Calculated properties

DFT (PBEsol) run on 2H-tungsten diselenide, defect pair of H at an interstitial site and a missing W atom, 2H polytype, at the measured lattice, charge -1, C2v symmetry (remark: the ground state's spin is unsure; may depend on the cell's size and k-points) finished: mean distance from H to 2 W neighbours (for the defect's H) = 1.872 Å